crystal, theory, remark, static dielectric constant
"glassy Se-Si-Te (18 at.% Si and 8 at.% Te, balance Se)", r²SCAN, a learned potential made the glass, 8.071
glassy hafnium aluminum silicon oxide (Hf0.46Al0.38Si0.16O1.81), r²SCAN, a learned potential made the glass, 12.873
glassy La15.4Zr10.1Al7.7Hf7.3O39.2N20.2, r²SCAN, a learned potential made the glass, 21.862
glassy Si24.2Mg16.8O46.6N12.4, r²SCAN, a learned potential made the glass, 7.687
glassy indium tin tungsten oxide (In0.66Sn0.24W0.1O1.77), r²SCAN, a learned potential made the glass, 15.747
glassy Si36.8Al1.9O30.6N30.6, r²SCAN, a learned potential made the glass, 6.599
glassy tantalum magnesium hafnium oxide (Ta0.54Mg0.37Hf0.09O1.9), r²SCAN, a learned potential made the glass, 18.737
glassy tantalum barium oxide (Ta0.6Ba0.4O1.9), r²SCAN, a learned potential made the glass, 14.008
amorphous Al61Ti24Hf15 oxide, r²SCAN, a learned potential made the glass, 16.875
amorphous Si77Y23 oxide, r²SCAN, a learned potential made the glass, 6.415
glassy silicon aluminum germanium oxide (Si0.61Al0.3Ge0.09O1.85), r²SCAN, a learned potential made the glass, 5.083
glassy hafnium strontium oxide (Hf0.64Sr0.36O1.64), r²SCAN, a learned potential made the glass, 15.847
glassy B30.9Ba11.2Y4.7O30.3N22.9, r²SCAN, a learned potential made the glass, 9.990
amorphous Ti56Ge31Al7La6 oxide, r²SCAN, a learned potential made the glass, 17.298
glassy Al25.3Si8.6B5.1O58N3.1, r²SCAN, a learned potential made the glass, 6.738
glassy Hf18.9Al9.2Si5.8Sc4.6O44.3N17.2, r²SCAN, a learned potential made the glass, 15.141